DFT results

| crystal | case | theory | remark | result |
|---|---|---|---|---|
| gaseous SiMeF | name: fluoro(methyl)silicon | CCSD(T)//ωB97X-D3(BJ) | not checked against measurements | vertical ionization potential 9.18 eV; adiabatic IP 8.86 eV; electron affinity at the fixed neutral geometry 0.24 eV; vertical photodetachment energy of the anion 0.48 eV |
| gaseous MgF(OH) | name: fluoro(hydroxo)magnesium | CCSD(T)//ωB97X-D3(BJ) | not checked against measurements | vertical ionization potential 11.36 eV; adiabatic IP 10.88 eV; electron affinity at the fixed neutral geometry 0.14 eV; EA_ad 0.47 eV; vertical photodetachment energy of the anion 1.08 eV |
| gaseous Li(O2CH) | name: (formato)lithium | CCSD(T)//ωB97X-D3(BJ) | not checked against measurements | vertical ionization potential 10.54 eV; AIE (cation rearranges) 9.41 eV |
| gaseous InHCl | name: chlorohydridoindium | r²SCAN-D4//ωB97X-D3(BJ) | not checked against measurements | vertical ionization potential 8.51 eV; adiabatic IP 7.50 eV; electron affinity at the fixed neutral geometry 1.59 eV; EA_ad 2.08 eV; vertical photodetachment energy of the anion 2.33 eV |
| gaseous HfH4 | name: hafnium tetrahydride | ωB97M-V//ωB97X-D3(BJ) | not checked against measurements | vertical ionization potential 11.00 eV; AIE (cation rearranges) 8.96 eV; electron affinity at the fixed neutral geometry 0.31 eV; EA_ad 0.50 eV; vertical photodetachment energy of the anion 0.90 eV |
| gaseous AsH3 | name: arsine | PBE0-D3(BJ)//ωB97X-D3(BJ) | - | vertical ionization potential 10.40 eV; adiabatic IP 9.70 eV |
| gaseous Ru(chd) | name: (1,3-cyclohexadiene)ruthenium | B2GP-PLYP-D3(BJ)//ωB97X-D3(BJ) | not checked against measurements | vertical ionization potential 6.33 eV; adiabatic IP 6.21 eV; electron affinity at the fixed neutral geometry 0.34 eV; EA_ad 0.38 eV; vertical photodetachment energy of the anion 0.35 eV |
| gaseous IrCp(PMe3) | name: (cyclopentadienyl)(trimethylphosphine)iridium | B2GP-PLYP-D3(BJ)//ωB97X-D3(BJ) | not checked against measurements | vertical ionization potential 5.97 eV; adiabatic IP 5.72 eV; electron affinity at the fixed neutral geometry 0.64 eV; EA_ad 0.95 eV; vertical photodetachment energy of the anion 1.17 eV |
| gaseous SO2I2 | name: diiododioxosulfur | CCSD(T)//ωB97X-D3(BJ) | not checked against measurements | vertical ionization potential 9.96 eV; ionization energy (adiabatic, cation in loosely held pieces) 7.94 eV; electron affinity at the fixed neutral geometry 2.16 eV; EA_ad 3.38 eV; vertical photodetachment energy of the anion 3.89 eV |
| gaseous ZnMe2(NH3) | name: amminedimethylzinc | PBE0-D3(BJ)//ωB97X-D3(BJ) | not checked against measurements | vertical ionization potential 8.40 eV; adiabatic IP 7.57 eV |
| gaseous Ni(CNMe) | name: (methyl isocyanide)nickel | ωB97M-V//ωB97X-D3(BJ) | not checked against measurements; unsure, as CCSD(T) disagrees; the double hybrid and the other functionals disagree | vertical ionization potential 5.97 eV |
| gaseous Ir(CO)(PMe3) | name: carbonyl(trimethylphosphine)iridium | r²SCAN-D4//ωB97X-D3(BJ) | not checked against measurements | vertical ionization potential 7.23 eV; vertical photodetachment energy of the anion 1.71 eV |
| gaseous MoF5(NHtBu) | name: (tert-butylamido)pentafluoromolybdenum | B2GP-PLYP-D3(BJ)//ωB97X-D3(BJ) | not checked against measurements | vertical ionization potential 10.62 eV; electron affinity at the fixed neutral geometry 2.61 eV; EA_ad 3.31 eV; vertical photodetachment energy of the anion 3.58 eV |
| gaseous IrCp(NH3) | name: ammine(cyclopentadienyl)iridium | PBE0-D3(BJ)//ωB97X-D3(BJ) | not checked against measurements | vertical ionization potential 5.73 eV; adiabatic IP 5.62 eV; adiabatic electron affinity (anion optimises to a rearranged structure) 0.23 eV; VDE of the anion after isomerisation 0.71 eV |
| gaseous VCl3(SMe) | name: trichloro(methanethiolato)vanadium | B2GP-PLYP-D3(BJ)//ωB97X-D3(BJ) | not checked against measurements | vertical ionization potential 7.87 eV; adiabatic IP 7.88 eV; electron affinity at the fixed neutral geometry 2.53 eV; EA_ad 3.02 eV |
| gaseous WI2 | name: tungsten diiodide | r²SCAN-D4//ωB97X-D3(BJ) | not checked against measurements | vertical ionization potential 7.62 eV; adiabatic IP 7.58 eV; EA_ad 2.30 eV |
| gaseous InH2(hmds) | name: (bis(trimethylsilyl)amido)dihydridoindium | PBE0-D3(BJ)//ωB97X-D3(BJ) | not checked against measurements | vertical ionization potential 8.00 eV; adiabatic IP 7.51 eV; EA_ad 0.87 eV; vertical photodetachment energy of the anion 1.83 eV |
| gaseous GaH(NH2)2 | name: diamidohydridogallium | ωB97M-V//ωB97X-D3(BJ) | - | vertical ionization potential 9.19 eV |
| gaseous LuCl | name: lutetium monochloride | CCSD(T)//ωB97X-D3(BJ) | not checked against measurements | vertical ionization potential 7.14 eV; adiabatic IP 7.12 eV |
| gaseous Hf(NH3) | name: amminehafnium | PBE0-D3(BJ)//ωB97X-D3(BJ) | not checked against measurements | vertical ionization potential 5.39 eV; adiabatic IP 5.30 eV |
| gaseous Ir(hfac)(C2H4) | name: (ethylene)(hexafluoroacetylacetonato)iridium | B2GP-PLYP-D3(BJ)//ωB97X-D3(BJ) | not checked against measurements | vertical ionization potential 7.99 eV; adiabatic IP 7.89 eV; electron affinity at the fixed neutral geometry 1.26 eV; EA_ad 2.12 eV; vertical photodetachment energy of the anion 2.60 eV |
| gaseous Se(NH2)(NEtMe) | name: amido(ethylmethylamido)selenium | B2GP-PLYP-D3(BJ)//ωB97X-D3(BJ) | not checked against measurements | vertical ionization potential 8.42 eV |
| gaseous AlMePh | name: methyl(phenyl)aluminium | r²SCAN-D4//ωB97X-D3(BJ) | not checked against measurements | vertical ionization potential 7.00 eV; adiabatic IP 6.17 eV; electron affinity at the fixed neutral geometry 0.61 eV; EA_ad 0.95 eV; vertical photodetachment energy of the anion 1.24 eV |
| gaseous Sn(allyl) | name: (allyl)tin | PBE0-D3(BJ)//ωB97X-D3(BJ) | not checked against measurements | vertical ionization potential 6.44 eV; adiabatic IP 6.39 eV; electron affinity at the fixed neutral geometry 0.33 eV; adiabatic electron affinity (anion optimises to a rearranged structure) 0.72 eV; VDE of the anion after isomerisation 1.18 eV |
| gaseous Si(NMe2)2(NEtMe) | name: bis(dimethylamido)(ethylmethylamido)silicon | r²SCAN-D4//ωB97X-D3(BJ) | not checked against measurements | vertical ionization potential 6.05 eV; adiabatic IP 4.96 eV; electron affinity at the fixed neutral geometry -0.02 eV; EA_ad 0.90 eV; vertical photodetachment energy of the anion 1.60 eV |
| gaseous Se(iPr)2 | name: diisopropylselenium | CCSD(T)//ωB97X-D3(BJ) | - | vertical ionization potential 8.02 eV |
| gaseous SiH3(NH2) | name: aminosilane | CCSD(T)//ωB97X-D3(BJ) | not checked against measurements | vertical ionization potential 10.08 eV; adiabatic IP 9.53 eV |
| gaseous TiMeF2 | name: difluoro(methyl)titanium | PBE0-D3(BJ)//ωB97X-D3(BJ) | not checked against measurements | vertical ionization potential 8.78 eV; adiabatic IP 8.33 eV; electron affinity at the fixed neutral geometry 0.58 eV |
| gaseous IrOBr | name: bromooxoiridium | r²SCAN-D4//ωB97X-D3(BJ) | not checked against measurements | vertical ionization potential 9.73 eV; adiabatic IP 9.63 eV; electron affinity at the fixed neutral geometry 2.35 eV |
| gaseous InMePh | name: methyl(phenyl)indium | B2GP-PLYP-D3(BJ)//ωB97X-D3(BJ) | not checked against measurements | vertical ionization potential 6.78 eV; adiabatic IP 5.72 eV; electron affinity at the fixed neutral geometry 1.07 eV; EA_ad 1.54 eV; vertical photodetachment energy of the anion 1.84 eV |
| gaseous WHCl2 | name: dichlorohydridotungsten | ωB97M-V//ωB97X-D3(BJ) | not checked against measurements | vertical ionization potential 8.46 eV; adiabatic IP 8.17 eV; electron affinity at the fixed neutral geometry 1.40 eV; EA_ad 1.79 eV; vertical photodetachment energy of the anion 2.24 eV |
| gaseous GeH2FCl | name: chlorofluorogermane | r²SCAN-D4//ωB97X-D3(BJ) | this method's mean absolute error is over its lab check's limit | vertical ionization potential 11.41 eV |